First-principles data

## orthorhombic Ca3Pd2Zn3 (Cmcm, #63)
DFT (r2SCAN) results
Bader volume averaged over Ca sites: 15.1 Å^3
Bader volume averaged over Pd sites: 28.3 Å^3
Bader volume averaged over Zn sites: 23.7 Å^3

## tetragonal Ti3TaNi12 (P4/mmm, #123)
DFT (r2SCAN) results
Bader volume averaged over Ti sites: 8.9 Å^3
Bader volume averaged over Ta sites: 12.3 Å^3
Bader volume averaged over Ni sites: 12.2 Å^3

## orthorhombic C6H3I3 (P2_12_12_1, #19)
r²SCAN+rVV10 results
Bader volume averaged over C sites: 11.1 Å^3
Bader volume averaged over H sites: 6.6 Å^3
Bader volume averaged over I sites: 44.5 Å^3

## monoclinic C9H11N3O2S (Cc, #9)
r²SCAN+rVV10 results
Bader volume averaged over C sites: 9.2 Å^3
Bader volume averaged over H sites: 4.8 Å^3
Bader volume averaged over O sites: 15.9 Å^3
Bader volume averaged over N sites: 12.4 Å^3
Bader volume averaged over S sites: 31.7 Å^3

## orthorhombic LuAu3 (Pmmn, #59)
DFT (r2SCAN) results
Bader volume averaged over Lu sites: 13.2 Å^3
Bader volume averaged over Au sites: 21.0 Å^3

## Bi(CO3)F (P-62m)
DFT (r2SCAN) results
Bader volume averaged over Bi sites: 15.9 Å^3
Bader volume averaged over C sites: 3.0 Å^3
Bader volume averaged over O sites: 13.2 Å^3
Bader volume averaged over F sites: 12.1 Å^3

## Rb4LiPa3Te8 (R-3m)
r²SCAN+rVV10 results
Bader volume averaged over Rb sites: 29.8 Å^3
Bader volume averaged over Li sites: 4.6 Å^3
Bader volume averaged over Pa sites: 23.9 Å^3
Bader volume averaged over Te sites: 50.2 Å^3

## trigonal Ba2H3I (P-3m1, #164)
DFT (r2SCAN) results
Bader volume averaged over Ba sites: 27.2 Å^3
Bader volume averaged over H sites: 12.8 Å^3
Bader volume averaged over I sites: 49.7 Å^3

## hexagonal CaAuAs (P6_3/mmc, #194)
DFT (r2SCAN) results
Bader volume averaged over Ca sites: 13.9 Å^3
Bader volume averaged over Au sites: 27.0 Å^3
Bader volume averaged over As sites: 26.2 Å^3

## triclinic C12H10Cl2N2 (P-1, #2)
r²SCAN+rVV10 results
Bader volume averaged over C sites: 8.7 Å^3
Bader volume averaged over H sites: 6.3 Å^3
Bader volume averaged over N sites: 16.1 Å^3
Bader volume averaged over Cl sites: 28.2 Å^3

## Ba3Zr2Se7 (I4/mmm)
r²SCAN+rVV10 results
Bader volume averaged over Ba sites: 29.1 Å^3
Bader volume averaged over Zr sites: 12.8 Å^3
Bader volume averaged over Se sites: 35.5 Å^3

## monoclinic Pd8Bi2Se (C2/m, #12)
DFT (r2SCAN) results
Bader volume averaged over Pd sites: 16.8 Å^3
Bader volume averaged over Bi sites: 20.0 Å^3
Bader volume averaged over Se sites: 15.7 Å^3

## monoclinic Ge2AsS2 (C2/m, #12)
r²SCAN+rVV10 results
Bader volume averaged over Ge sites: 20.0 Å^3
Bader volume averaged over As sites: 24.0 Å^3
Bader volume averaged over S sites: 27.1 Å^3

## orthorhombic CeYbCuTe3 (Cmcm, #63)
r²SCAN+rVV10 results
Bader volume averaged over Ce sites: 22.0 Å^3
Bader volume averaged over Yb sites: 18.7 Å^3
Bader volume averaged over Cu sites: 16.3 Å^3
Bader volume averaged over Te sites: 39.4 Å^3

## tetragonal Sr2RhPd4Sb3 (P-4m2, #115)
DFT (r2SCAN) results
Bader volume averaged over Sr sites: 18.8 Å^3
Bader volume averaged over Rh sites: 21.3 Å^3
Bader volume averaged over Pd sites: 21.6 Å^3
Bader volume averaged over Sb sites: 25.0 Å^3

## Co3Ir (Imm2)
DFT (r2SCAN) results
Bader volume averaged over Co sites: 10.4 Å^3
Bader volume averaged over Ir sites: 16.0 Å^3

## trigonal K2PdF6 (P-3m1, #164)
DFT (r2SCAN) results
Bader volume averaged over K sites: 18.2 Å^3
Bader volume averaged over Pd sites: 10.3 Å^3
Bader volume averaged over F sites: 13.9 Å^3

## Hf2Co3 (Cmce)
DFT (r2SCAN) results
Bader volume averaged over Hf sites: 14.2 Å^3
Bader volume averaged over Co sites: 15.3 Å^3

## perovskite NdRhO3 (Pnma, #62)
DFT (r2SCAN) results
Bader volume averaged over Nd sites: 15.3 Å^3
Bader volume averaged over Rh sites: 11.7 Å^3
Bader volume averaged over O sites: 11.3 Å^3

## monoclinic AgSi2BO6 (C2/c, #15)
DFT (r2SCAN) results
Bader volume averaged over Ag sites: 20.5 Å^3
Bader volume averaged over Si sites: 2.7 Å^3
Bader volume averaged over B sites: 1.1 Å^3
Bader volume averaged over O sites: 15.0 Å^3

## orthorhombic La3Mg5 (Cmmm, #65)
DFT (r2SCAN) results
Bader volume averaged over La sites: 33.0 Å^3
Bader volume averaged over Mg sites: 27.7 Å^3

## tetragonal Cu2ZnO4 (I4_1/amd, #141)
DFT (r2SCAN) results
Bader volume averaged over Cu sites: 8.6 Å^3
Bader volume averaged over Zn sites: 10.7 Å^3
Bader volume averaged over O sites: 12.1 Å^3

## rhombohedral Y8Ge3Te4S (R-3m, #166)
r²SCAN+rVV10 results
Bader volume averaged over Y sites: 16.5 Å^3
Bader volume averaged over Ge sites: 35.1 Å^3
Bader volume averaged over Te sites: 40.1 Å^3
Bader volume averaged over S sites: 30.1 Å^3

## monoclinic Co3FeSe4 (Cm, #8)
DFT (r2SCAN) results
Bader volume averaged over Co sites: 13.7 Å^3
Bader volume averaged over Fe sites: 11.8 Å^3
Bader volume averaged over Se sites: 28.9 Å^3